Computed values

PBEsol gives TiMo₃Ge₈ (space group Pm, no. 6) a density of states within about 0.4 eV of the Fermi level of 0.366 states/eV per atom.

r2SCAN predicts that TaCoW₂ (space group F4̄3m, no. 216) (remark: not the ground state) has a density of states within about 0.4 eV of the Fermi level of 0.459 states/eV per atom, a spin polarisation near the Fermi level of 29.93 % and a largest spin moment on one atom of 1.664 μB.

PBEsol gives Fe₃Pt₃Sb₂As (space group P6̄, no. 174) a density of states within about 0.4 eV of the Fermi level of 1.087 states/eV per atom, a spin polarisation near the Fermi level of -59.29 % and a largest spin moment on one atom of 2.603 μB.

PBEsol gives P at the Si position (PSi) (site 4 of 7) in SnSi₇C₆Ge₂ (space group Pm, no. 6) (on 1 of 14 sublattice sites) a density of states within about 0.4 eV of the Fermi level of 0.133 states/eV per atom.

PBE gives a neutral missing Al atom (VAl) (next to 9 Al and 3 Mo) in MoAl₅ (space group P1̄, no. 2) (supercell of 36 atoms) a density of states within about 0.4 eV of the Fermi level of 0.219 states/eV per atom.

PBE+D2 predicts that Sn substituting for Ti in TiMoS2Te2 (space group P3m1) (1 in 4) has a density of states within about 0.4 eV of the Fermi level of 0.392 states/eV per atom.

RPBE predicts that Y at the Nb position (YNb) in NbSi₂C₃ (space group P3m1, no. 156) (doped with 25% yttrium) has a density of states within about 0.4 eV of the Fermi level of 0.258 states/eV per atom.

SCAN predicts that a neutral missing Ba atom (VBa) in Ba₂TaZrO₆ (space group P4/mmm, no. 123) (supercell of 30 atoms) has a density of states within about 0.4 eV of the Fermi level of 0.089 states/eV per atom.

PBE predicts that NbWCrN₃ (space group P3m1, no. 156) has a density of states within about 0.4 eV of the Fermi level of 0.537 states/eV per atom.

PBE gives Zr3ScInGa (space group P3m1) a density of states within about 0.4 eV of the Fermi level of 1.101 states/eV per atom and an energy of mixing from Sc4InGa and Zr4InGa in the P-6m2 structure of 35.37 meV/atom.

r2SCAN predicts that a neutral missing N atom (VN) in MoN (space group P6₃/mmc, no. 194) (supercell of 32 atoms) has a density of states within about 0.4 eV of the Fermi level of 0.419 states/eV per atom.

PBEsol predicts that a (010) slab of AuAl (space group P2₁/m, no. 11) (d_slab = 5.2 Å) has a density of states within about 0.4 eV of the Fermi level of 0.316 states/eV per atom.

MS2 gives a neutral missing Nb atom (VNb) (site 1 of 2) in Ti₄Nb₃Al₉ (space group P4/mmm, no. 123) (supercell of 32 atoms) (remark: doubtful: the average over energy may be far from the value at the Fermi level itself, and can even change the other way) a density of states within about 0.4 eV of the Fermi level of 0.619 states/eV per atom.

r2SCAN gives cubic perovskite BaMoO₃ (space group Pm3̄m, no. 221) a density of states within about 0.4 eV of the Fermi level of 0.410 states/eV per atom.

WC gives Pt substituting for Cu in Cu2Al3 (space group P-3m1) (1 in 12) a density of states within about 0.4 eV of the Fermi level of 0.263 states/eV per atom.

r2SCAN predicts that Cs₂Os₄O₁₁N (space group C2, no. 5) (middle pair) has a density of states within about 0.4 eV of the Fermi level of 0.488 states/eV per atom and an interaction energy of the pair (negative for attraction) of 0.058 eV.